1. CsYTe4 (I4/mcm, no. 140): HSE06 hybrid DFT calculated direct gap Eg^dir 1.48 eV, calculated band gap with SOC 0.64 eV
2. TlTaF6 (Pa-3, no. 205): HSE06 hybrid DFT calculated direct gap Eg^dir 6.75 eV
3. RaCu2TiS4 (Ama2, no. 40): HSE06 hybrid DFT calculated direct gap Eg^dir 2.51 eV, calculated band gap with SOC 2.45 eV
4. mercury titanate (P-1, no. 2): HSE06 hybrid DFT calculated direct gap Eg^dir 3.26 eV, calculated band gap with SOC 3.24 eV
5. K2InGaSeS3 (C2/c): HSE06 hybrid DFT calculated direct gap Eg^dir 2.99 eV, calculated band gap with SOC 2.98 eV
6. ordered ZrSe0.5S1.5 (R-3m, no. 166): HSE06 hybrid DFT calculated direct gap Eg^dir 0.88 eV
7. ordered Mg0.25Cd0.75Te (R3m, no. 160): HSE06 hybrid DFT calculated direct gap Eg^dir 1.79 eV
8. CuP3O8 (P-1): HSE06 hybrid DFT calculated direct gap Eg^dir 3.37 eV